AgBO2 in No. 9 was studied in the study of doping limits (r²SCAN, against HSE06's band edges), where its n-type doping limit below the CBM equals 1.30 eV, its lowest Fermi level attainable by p-type doping, referenced to the VBM equals -0.37 eV and its lower of the two doping limits, each measured into the gap from its band edge equals -0.37 eV.
orthorhombic perovskite SmScO3 was studied in the study of doping limits (r²SCAN, against HSE06's band edges), where its n-type doping limit below the CBM equals 0.63 eV, its lowest Fermi level attainable by p-type doping, referenced to the VBM equals 0.69 eV and its lower of the two doping limits, each measured into the gap from its band edge equals 0.63 eV.
Within the study of doping limits (r²SCAN+rVV10, against HSE06's band edges), Cu2CdSiTe2S2 in No. 42 is found to have an n-type doping limit below the CBM of 0.66 eV, a lowest Fermi level attainable by p-type doping, referenced to the VBM of -0.22 eV and a lower of the two doping limits, each measured into the gap from its band edge of -0.22 eV.
MgZnS2 in P-4m2 was studied in the study of doping limits (r²SCAN+rVV10, against HSE06's band edges), where its n-type doping limit below the CBM equals 0.11 eV and its lowest Fermi level attainable by p-type doping, referenced to the VBM equals 0.16 eV.
Within the study of doping limits (r²SCAN, against HSE06's band edges), Zr3O3N2 in No. 63 is found to have an n-type doping limit below the CBM of 1.73 eV.
BaYAgSe3 in No. 63 was studied in the study of doping limits (r²SCAN+rVV10, against HSE06's band edges), where its n-type doping limit below the CBM equals 0.869 eV and its lowest Fermi level attainable by p-type doping, referenced to the VBM equals -0.38 eV.
Within the study of doping limits (r²SCAN, against HSE06's band edges), sulvanite Cu3VS4 in No. 215 is found to have an n-type doping limit below the CBM of -0.07 eV, a lowest Fermi level attainable by p-type doping, referenced to the VBM of -0.59 eV and a max(n-type doping limit below CBM, p-type doping limit above VBM) of -0.07 eV.
defect chalcopyrite ZnAl2Te4 was studied in the study of doping limits (r²SCAN+rVV10, against HSE06's band edges), where its n-type doping limit below the CBM equals 0.58 eV, its lowest Fermi level attainable by p-type doping, referenced to the VBM equals 0.49 eV and its max(n-type doping limit below CBM, p-type doping limit above VBM) equals 0.58 eV.